non-crystalline In–Ga–Zn oxide with [In]:[Ga]:[Zn] = 3:1:2, O atom (bonded to 1 In and 3 Zn; to 1 In and 2 Zn without the defect; 2.58 Å from the defect) at an O vacancy holding one H (charge +1; as H on metal; the missing O was bonded to 2 In and 2 Zn; nearest metals Zn at 1.8 Å, In at 2.1 Å, In at 2.5 Å, Zn at 2.6 Å and In at 3.1 Å) / HSE06 on r²SCAN geometries (remark: such values missed their lab check; a learned potential made the glass) / ¹⁷O quadrupole coupling C_Q (eQV_zz/h) -3.55 MHz
gas-phase reaction CrO2(OEt)2 → CrO2(OEt) + OEt / r²SCAN-D4//PBE0-D3(BJ) (remark: not checked against measurements) / enthalpy of bond dissociation at 298 K 324.6 kJ mol⁻¹
clean W(110), C atom (bonded to 3 H and Si; one of 3 alike) of intact adsorbed SiMe3(NMe2), 0.88 nm⁻² coverage / RPBE ΔSCF on r²SCAN+rVV10 geometries (remark: its lab check passed, but had no case like this; the hole is probably overscreened in this small cell; a charge-transfer final state, so the main line may lie higher) / binding energy of the C 1s photoemission line (zero at the Fermi level, calibrated using one measured line) 285.12 eV
transition state of boron in-diffusion at the (110) surface of molybdenum, B coverage 1.8 atoms/nm², between the most stable surface site and the most stable subsurface site up to 2.15 Å deep / rev-vdW-DF2 / h_B above the clean-surface top atomic plane 0.13 angstrom / B–Mo NN distance 2.09 angstrom / net Bader charge of B -0.73 e
clean Si(001)-(2×1) surface, band of the bend of GeH bonded to B, Ge and two Si (2 modes per cell) at the reacting site after the step BH3(g) → BH2* + H* (at the two atoms of one dimer (bare Ge and bare Ge)), cell covering 2.4 square nanometres / r²SCAN+rVV10 (remark: not checked against measurements; this method's intensities are noisy on Si and Ge, and weak ones by twofold or more; the product may have lower forms) / per-cell infrared absorption intensity for light polarized normal to the surface 0.3 km/mol
aqueous conversion of [Hg(C6H5N3)(OH)(H2O)2]⁺ (distorted seesaw, singlet, ligand bound by 1 ring N, protonated at ring N) to [Hg(C6H5N3)(OH)]⁺ (linear, singlet, ligand bound by 1 ring N, protonated at ring N), balanced by liquid water; ligand, in any protonation state: benzotriazole / r²SCAN-D4/SMD//B3LYP-D4 with no outer waters (remark: not checked against measurements) / standard-state Gibbs free energy change (25 °C) -8.8 kJ mol⁻¹
InGaZnO4 (No. 10), substitutional iron on the gallium site (FeGa), row-ordered Ga/Zn, charge state +1, S = 2, approximately Cs symmetry / DD-PBE0 on HSE06 geometries / total spin population on the Fe atoms 3.58 electrons / total spin population on the Ga atoms 0.02 electrons / total spin population on the In atoms 0.01 electrons / total spin population on the O atoms 0.37 electrons / total spin population on the Zn atoms 0.03 electrons
gas-phase dissociative ionization e⁻ + Si(O)MeF → SiMeF⁺ + O + 2 e⁻ / PBE0-D3(BJ)//ωB97X-D3(BJ) (remark: not checked against measurements) / 0 K thermochemical threshold energy 14.74 eV
α-cristobalite SiO2(101) with a single-silanol density of 4.9 nm⁻², band of the skeletal bend at N bonded to two C and Hf (mixed with the Hf-N stretch of N bonded to two C and Hf; rock of CH3 bonded to N; one mode per cell) at the reacting site before the step O-Hf(C5H5)(NMe2)2* → O-HfH(C5H5)(NMe2)* + MeN=CH2 (earlier: HfCp(NMe2)3 binds at O-H and loses NMe2 as HNMe2), cell covering 1.6 square nanometres / PBEsol (remark: such values missed their lab check in r2SCAN+rVV10) / harmonic vibrational frequency 462 1/cm
reaction Ta(N(CH3)2)4N* + H* → Ta(N(CH3)2)3N* + HN(CH3)2* on N-terminated ε-TaN(10-11) / r²SCAN+rVV10//rev-vdW-DF2 (remark: the same calculation in rev-vdW-DF2 missed its lab check) / activation barrier from reactants adsorbed at infinite separation 2.38 eV
free-standing (100) slab of monoclinic (P21/c) HfO2 with 6 cation layers, 1 added O (peroxo) per side per 27 Å² cell / r²SCAN+rVV10 (remark: not checked against measurements; the k-mesh can miss a band edge) / ionization energy (IE) on the side with the higher vacuum energy 7.70 eV / surface ionization potential on the side where the vacuum level lies lower 6.78 eV / χ (face with higher E_vac) 4.43 eV / electron affinity (EA) on the lower-vacuum-level side 3.51 eV / calculated band gap (counting any surface states) 3.3 eV
thermal ALD of MoSi2 on Si-terminated tetragonal MoSi2(112) using MoBr4 and then SiH3Cl, doses: 10 Pa for 2 s then 100 Pa for 10 s, with 5 s purges / a mean-field microkinetic model on rev-vdW-DF2 (worse than guessing on published processes) (remark: this model missed its lab check; growth from the precursor alone may be false; some by-products' volatility is assumed; rests on which adsorbates are assumed to crowd each other; the precursor may go on decomposing, so the real window may end far lower; the film may be impure; a dose's limit may be the assumed depth at some temperatures; near this end, the cycles swing, perhaps falsely, and their mean is taken) / ALD window lower temperature limit, 50–400 °C scan 400 °C / maximum deposition temperature within the ALD window, scanned from 50 to 400 °C 400 °C